r²SCAN+rVV10 predicts that the reaction Cl* + SiMe3* → SiMe3Cl (ligand's removal by a reducing agent's fragment; following SiMe3Cl → SiMe3* + Cl*; the grafted Si is bonded to three Cu of the surface) on unpassivated Cu(111) surface (in-plane supercell area 0.88 nm²) (remark: not checked against measurements) has an energy barrier of 1.44 eV and an energy barrier of the reverse surface reaction, from adsorbed products of 0.97 eV.
DD-PBE0 on HSE06 geometries gives the Cu_In defect in bixbyite indium(III) oxide (Ia-3, no. 206) (charge -1, spin 1/2, on the In site with 6 O at a mean 2.19 Å, about C2 symmetry, nucleus: Cu with 4 O at 1.99 to 2.17 Å, part of the defect and with the most spin) (remark: not checked against measurements) a nuclear quadrupole coupling constant e²qQ/h of ⁶³Cu of 110 MHz.
HISS predicts that amorphous indium gallium oxide (2:1 In:Ga) with one O replaced by N (O site, originally CN = 4 with r(O–In) = 2.14, 2.16, 2.20, 2.38 Å) (remark: a learned potential made the glass; not checked against measurements, and a related check on crystals missed; a single hole may be bound too weakly; one site in one model) has a (0/+) donor level below the conduction band of 0.74 eV, a (−/0) acceptor level below the conduction band of 1.30 eV, a (0/+) donor level above the valence band of 2.64 eV and a (−/0) acceptor level above the valence band of 2.08 eV.
r2SCAN predicts that V_O defect in a stack of m-HfO2(010) sandwiched between TiN(001) electrodes, with added O at an areal density of 3.7 nm⁻² (9.6 angstrom from the electrode's outer atomic plane at interface no. 2, inside monoclinic HfO2, bonding partners 4 Hf, 9.4×10¹³ per square centimetre) (remark: one site in one model; includes a wider rearrangement of the stack; not checked against measurements) has a formation energy with the electron reservoir at the electrode Fermi level and O2 molecules as the atomic reservoir of 6.69 eV, an energy of O uptake by the electrode from this site onto an interior N site, the N relocating towards or into the interface (negative when downhill) of 7.62 eV, a ΔE_scav for O from this site into a N vacancy already present in the electrode (< 0 favourable) of 2.35 eV and an O transfer energy from this site to the nearer interface (negative = favourable) of 4.34 eV.
CCSD(T)//ωB97X-D3(BJ) predicts that the gas-phase electron–TeF3 collision process yielding the TeF2⁺ fragment ion, a neutral F atom and 2 free electrons (remark: not checked against measurements) has a thermochemical threshold at 0 K of 12.46 eV.
r²SCAN+rVV10 with PBEsol's Born charges and ε∞ predicts that rutile TiO2 with 2 Ga_Ti and 1 V_O per 8-f.u. cell (fully strained single-domain (101) epilayer on RuO2, lowest-energy configuration sampled, SG P1, axes as in ideal rutile, at 0 K and constant strain) (remark: this method missed its lab check; for one orientation of the dopants; undoped rutile TiO2 comes out much too soft) has an out-of-plane differential permittivity averaged over fields from −1 to +1 MV/cm of 74.6, a change in out-of-plane polarization from 0 to 1 MV/cm, for the stiffer sign of the field of 6.17 μC/cm2 and an out-of-plane Wst at 1 MV/cm (stiffer field polarity) of 3.03 J/cm³.
LAK + Boltzmann transport with a constant relaxation time gives A15 V3Ir (Pm-3n) (r2SCAN structure) (remark: the same calculation in r2SCAN missed its lab check on Hall coefficients for a constant mean free path; the mean Hall coefficient's sign depends on the scattering that is assumed) an ordinary low-field Hall coefficient RH at 295 K (negative for electrons) of -0.196 ×10⁻¹⁰ m³/C.
DD-r²SCAN gives the Ni_Si defect in 4H-silicon carbide (P63mc, no. 186) (Si(h) site, total magnetization 3 μ_B (q = -1) and 2 μ_B (q = -2)) a configuration-coordinate difference ΔQ between the q = -1 and q = -2 equilibrium geometries of 0.69 amu^½ Å and a maximum displacement of any atom between the q = -1 and q = -2 geometries of 0.09 Å.
r²SCAN-D4//ωB97X-D3(BJ) gives the dissociation of an isolated ZnCl2(PH3) molecule into ZnCl(PH3) and Cl⁻ upon capture of a free electron (remark: not checked against measurements) a thermochemical threshold at 0 K of 0.93 eV.
PBEsol ΔSCF on r²SCAN+rVV10 geometries predicts that a surface Hf atom (bonded to 4 O, and to 2 F of the adsorbate; 0.8 Å below the adsorbate-free surface's top heavy atom) beside reacted WF6 (split into F5OW (with O from the slab, on Hf) and F (on Hf)) on bare (001) surface of monoclinic HfO2 (at a coverage of 0.95/nm²) (remark: its lab check passed, but had no case like this; the surface is metastable, as it has a lower form; its calibration, in a metal, may not carry over; other products may be lower; less sure for a transition metal in a compound) has a Hf 4f7/2 BE (vs. E_vac of the adsorbate-free surface, one-point calibration to experiment) of 22.02 eV.
rev-vdW-DF2 predicts that CO2* dissociation to CO* + O* at the (111) surface of molybdenum (remark: this method missed its lab check) has an Ea from the adsorbed reactant of 0.58 eV and an energy of the activated complex relative to the reactant in the gas phase of -1.43 eV.
r²SCAN+rVV10 with HSE06 band edges predicts that the Mg_Mo defect in rhombohedral molybdenum disulphide (under the most favourable growth conditions for the dopant, Δμ_Mg = -3.38 eV and Δμ_Mo = -2.94 eV relative to the elemental phases) (remark: an unsure finite-size correction; not checked against measurements) has an E_f(q = -3, EF = E_VBM) of 6.57 eV and an E_f(q = -4, EF = E_VBM) of 8.40 eV.
HSE06 ΔSCF on r²SCAN geometries gives a Zn atom (with a share of the trapped electrons; neighbours O at 1.97, 2.02 and 2.19 Å; nearest metal Ga at 2.55 Å; 1.58 Å from the defect) at an O vacancy (charge 0; the missing O was bonded to 1 In, 1 Ga and 1 Zn; nearest metals Ga at 1.5 Å, Zn at 1.6 Å, In at 2.2 Å, Zn at 3.3 Å and Zn at 3.4 Å) in amorphous In-Ga-Zn oxide (In:Ga:Zn = 2:1:2) (remark: not checked against measurements; a learned potential made the glass) a ΔEB(Zn 2p) with respect to the pristine-film Zn average of 0.23 eV.
HSE06 gives the V_O–V_Ti center in anatase titania (I41/amd, no. 141) (charge -1, spin 1/2, about Cs symmetry, nucleus: O with 3 Ti at 1.94 to 1.98 Å, 2.65 Å from the atom with the most spin, mean of 2 alike) (remark: this charge is never the stable one) a principal component of A(¹⁷O) with the smallest absolute value of -3.69 MHz, a ¹⁷O HFC principal value Aii (second largest in magnitude) of -3.94 MHz, a ¹⁷O principal hyperfine coupling constant (largest in magnitude) of -24.5 MHz and an A_iso^core(¹⁷O) of 5.73 MHz.
PBEsol predicts that an anatase TiO2 supercell of 8 formula units with 1 Ti replaced by Sc and 1 H added interstitially (most stable configuration found, fully relaxed cell, Cm symmetry, parent anatase axes a ≤ b) (remark: the same calculation in r2SCAN+rVV10 missed its lab check) has a frequency of the soft mode polarized along a of 123 cm⁻¹, a polar soft-mode frequency ωSM along b of 64 cm⁻¹, a soft-mode frequency along the c axis of 339 cm⁻¹, a soft-mode fraction of the ionic dielectric constant along a of 0.11, a relative weight of the soft mode in the phonon part of the permittivity (E ∥ b) of 0.14 and a soft-mode share of the c-axis lattice permittivity of 0.54.
LAK on r²SCAN geometries predicts that an O atom (bonded to 2 In, 1 Ga and 1 Zn; 2.43 Å from the defect) at interstitial H (charge -1; as H on metal; nearest metals Zn at 1.8 Å, In at 1.9 Å, Zn at 2.5 Å, Ga at 2.8 Å and In at 3.1 Å) in low-density amorphous InGaZnO4 (5.53 g/cm³) (remark: such values missed their lab check; a learned potential made the glass; usually not the lowest form at this charge) has an oxygen-17 quadrupolar coupling C_Q of 2.79 MHz.
RPBE//r²SCAN+rVV10 predicts that the removal of one surface atom as SiF4(g) on rearranged NH2- and NH-terminated amorphous Si3N4 surface at an adsorbed HF coverage of 5.2 nm⁻² (1.16 nm² slab cell) (remark: not checked against measurements; a rebuilt layer, which a real surface needn't reach; an upper bound; one patch of a glass that a learned potential made) has an E_rem, lowest value among the sites found, any ligands sourced from the surface of 5.07 eV.
B2GP-PLYP-D3(BJ)//ωB97X-D3(BJ) gives gaseous ICN (name: cyanogen iodide) (remark: not checked against measurements) an EA_vert of 0.03 eV, an adiabatic electron affinity EA_ad of 1.58 eV and a negative-ion vertical detachment energy of 3.32 eV.
HSE06 predicts that the Ga_N defect in hexagonal gallium(III) nitride (charge -1, spin 1/2, about Cs symmetry, nucleus: N with 4 Ga at 1.92 to 1.96 Å, 3.28 Å from the atom with the most spin, mean of 4 alike) has a spin-up minus spin-down p occupation in the atom's PAW sphere of 0.034 electrons.
PBE0-D3(BJ)//ωB97X-D3(BJ) predicts that the gas-phase dissociative ionization e⁻ + Mo(NtBu)2(OH)2 → Mo(NtBu)(OH)2 + NtBu⁺ (rearranged) + 2 e⁻ (remark: not checked against measurements; a ground state's spin is unsure) has a thermochemical threshold at 0 K of 10.54 eV.
r2SCAN predicts that V3GeC (Cmcm, no. 63) (at the r2SCAN equilibrium geometry, lattice constants ordered a < c < b) has a Fermi velocity averaged over the Fermi surface of 2.96 ×10⁵ m/s.
transition-state theory on RPBE//r²SCAN+rVV10 gives the etch step (*O)2Si(OH)2 + HF(g) → (*O)2SiF(OH) + H2O(g) (HF replacing OH) on OH-terminated α-quartz SiO2(0001) (9.7 geminal silanols/nm²) (1.44 nm² slab cell) (remark: r2SCAN+rVV10 missed its lab check on barriers) a log10 of the pseudo-first-order rate constant in s⁻¹ per free site, from the gas at 1 Torr and 25 °C of -13.3, a log10 of the pseudo-first-order rate constant in s⁻¹ per free site, from the gas at 1 Torr and 250 °C of -6.7, a log10 of the pseudo-first-order rate constant in s⁻¹ per free site, from the gas at 1 Torr and 600 °C of -3.1, a log10 k_ads→TS (s⁻¹) at 25 °C, adsorbed state as reactant of -7.4 and a log10 k_ads→TS (s⁻¹) at 250 °C, adsorbed state as reactant of 1.0.
PBE0-D3(BJ)//ωB97X-D3(BJ) predicts that gas-phase Si(NH2)3 fragmentation yielding Si(NH2)2 and NH2 (remark: not checked against measurements) has a bond strength (BDE, 0 K) of 2.48 eV.
scalar-relativistic LDA gives an isolated neutral Ar–Ar atom pair (lowest state identified, atoms colliding head-on, vs. initial relative kinetic energy) (remark: the same calculation in r2SCAN missed its lab check on noble gases' repulsion below 80 eV) a classical turning point at 1 eV of 2.352 Å, a classical turning point at 3 eV of 2.068 Å, a classical turning point at 10 eV of 1.713 Å, a classical turning point at 30 eV of 1.343 Å, a classical turning point at 100 eV of 0.979 Å and a classical turning point at 300 eV of 0.714 Å.